First-principles data

formula  space group  case  method  remark  result
chalcopyrite AgGaTe2  -  face: (0 0 1)  DFT (r2SCAN)  -  area-averaged γ of the equilibrium crystal shape (ECS) 0.30 J m⁻²; Wulff area ratio A_{hkl}/A_total for the dominant form 44 %; flatness of the Wulff construction 1; elongation of the Wulff polyhedron 1.16; equilibrium crystal shape (ECS) sphericity Ψ 0.92; formation energy at a particle size of 5 nm -0.265 eV/atom
β-ZrSi  Cmcm  -  DFT (r2SCAN)  -  area-averaged γ of the equilibrium crystal shape (ECS) 1.726 J m⁻²; Wulff area ratio A_{hkl}/A_total for the dominant form 72 %; flatness of the Wulff construction 1.01; elongation of the Wulff polyhedron 1.22; equilibrium crystal shape (ECS) sphericity Ψ 0.89; formation energy at a particle size of 5 nm -0.724 eV/atom
Ti4SiC2  P6_3/mmc, No. 194  -  DFT (r2SCAN)  -  area-averaged γ of the equilibrium crystal shape (ECS) 2.18 J m⁻²; Wulff area ratio A_{hkl}/A_total for the dominant form 49 %; flatness of the Wulff construction 1; elongation of the Wulff polyhedron 1.02; equilibrium crystal shape (ECS) sphericity Ψ 0.91; formation energy at a particle size of 5 nm -0.562 eV/atom
TaNb6In  R-3m, No. 166  -  DFT (r2SCAN)  -  area-averaged γ of the equilibrium crystal shape (ECS) 2.13 J m⁻²; flatness of the Wulff construction 1; elongation of the Wulff polyhedron 1; equilibrium crystal shape (ECS) sphericity Ψ 0.95; formation energy at a particle size of 5 nm 0.305 eV/atom
alpha-Ta2C  P-3m1, No. 164  -  DFT (r2SCAN)  -  area-averaged γ of the equilibrium crystal shape (ECS) 2.84 J m⁻²; Wulff area ratio A_{hkl}/A_total for the dominant form 75 %; flatness of the Wulff construction 1; elongation of the Wulff polyhedron 1.01; equilibrium crystal shape (ECS) sphericity Ψ 0.88; formation energy at a particle size of 5 nm -0.357 eV/atom
Ba3ZnGe2  Pnma, No. 62  -  r2SCAN+rVV10  -  area-averaged γ of the equilibrium crystal shape (ECS) 0.57 J m⁻²; Wulff area ratio A_{hkl}/A_total for the dominant form 45 %; flatness of the Wulff construction 1.09; elongation of the Wulff polyhedron 1.18; equilibrium crystal shape (ECS) sphericity Ψ 0.92; formation energy at a particle size of 5 nm -0.423 eV/atom
rocksaline MgWN2  -  -  DFT (r2SCAN)  -  area-averaged γ of the equilibrium crystal shape (ECS) 2.82 J m⁻²; Wulff area ratio A_{hkl}/A_total for the dominant form 38 %; flatness of the Wulff construction 1.04; elongation of the Wulff polyhedron 1; equilibrium crystal shape (ECS) sphericity Ψ 0.95; formation energy at a particle size of 5 nm -0.861 eV/atom
Al2HfO5  Cmcm, No. 63  face: (0 1 0)  DFT (r2SCAN)  -  area-averaged γ of the equilibrium crystal shape (ECS) 1.17 J m⁻²; Wulff area ratio A_{hkl}/A_total for the dominant form 64 %; flatness of the Wulff construction 1.16; elongation of the Wulff polyhedron 1.07; equilibrium crystal shape (ECS) sphericity Ψ 0.85; formation energy at a particle size of 5 nm -3.283 eV/atom
Hf2GaC  P63/mmc  -  DFT (PBEsol)  -  area-averaged γ of the equilibrium crystal shape (ECS) 2.19 J m⁻²; Wulff area ratio A_{hkl}/A_total for the dominant form 40.6 %; flatness of the Wulff construction 1; elongation of the Wulff polyhedron 1.07; equilibrium crystal shape (ECS) sphericity Ψ 0.94; formation energy at a particle size of 5 nm -0.530 eV/atom
VNiSi  Pnma  -  DFT (r2SCAN)  -  area-averaged γ of the equilibrium crystal shape (ECS) 2.36 J m⁻²; Wulff area ratio A_{hkl}/A_total for the dominant form 39 %; flatness of the Wulff construction 1.02; elongation of the Wulff polyhedron 1; equilibrium crystal shape (ECS) sphericity Ψ 0.95; formation energy at a particle size of 5 nm -0.390 eV/atom
Zr2ZnN  P63/mmc  -  DFT (r2SCAN)  with most of the surface rearranged  area-averaged γ of the equilibrium crystal shape (ECS) 1.605 J m⁻²; Wulff area ratio A_{hkl}/A_total for the dominant form 33 %; flatness of the Wulff construction 1; elongation of the Wulff polyhedron 1.25; equilibrium crystal shape (ECS) sphericity Ψ 0.94; formation energy at a particle size of 5 nm -0.855 eV/atom
moncheite (PtTe2)  -  -  optB86b-vdW  -  area-averaged γ of the equilibrium crystal shape (ECS) 0.54 J m⁻²; Wulff area ratio A_{hkl}/A_total for the dominant form 36 %; flatness of the Wulff construction 2.299; elongation of the Wulff polyhedron 1; equilibrium crystal shape (ECS) sphericity Ψ 0.82; formation energy at a particle size of 5 nm -0.252 eV/atom
Ta2Te3  C2/m, No. 12  -  DFT (LDA)  -  area-averaged γ of the equilibrium crystal shape (ECS) 0.27 J m⁻²; Wulff area ratio A_{hkl}/A_total for the dominant form 81 %; flatness of the Wulff construction 7.26; elongation of the Wulff polyhedron 1.17; equilibrium crystal shape (ECS) sphericity Ψ 0.49; formation energy at a particle size of 5 nm -0.262 eV/atom
K4HfTe4  P4_2/nmc, No. 137  face: (0 0 1)  r2SCAN+rVV10  -  area-averaged γ of the equilibrium crystal shape (ECS) 0.22 J m⁻²; Wulff area ratio A_{hkl}/A_total for the dominant form 72 %; flatness of the Wulff construction 1; elongation of the Wulff polyhedron 1.91; equilibrium crystal shape (ECS) sphericity Ψ 0.83; formation energy at a particle size of 5 nm -1.118 eV/atom
titanite-type CaAlTaO5  -  -  DFT (PBEsol)  -  area-averaged γ of the equilibrium crystal shape (ECS) 1.08 J m⁻²; Wulff area ratio A_{hkl}/A_total for the dominant form 41 %; flatness of the Wulff construction 1.14; elongation of the Wulff polyhedron 1.13; equilibrium crystal shape (ECS) sphericity Ψ 0.90; formation energy at a particle size of 5 nm -2.982 eV/atom
Ca2Pd3Al  R-3m, No. 166  -  DFT (PBEsol)  -  area-averaged γ of the equilibrium crystal shape (ECS) 1.194 J m⁻²; Wulff area ratio A_{hkl}/A_total for the dominant form 22 %; flatness of the Wulff construction 1.01; elongation of the Wulff polyhedron 1; equilibrium crystal shape (ECS) sphericity Ψ 0.97; formation energy at a particle size of 5 nm -0.634 eV/atom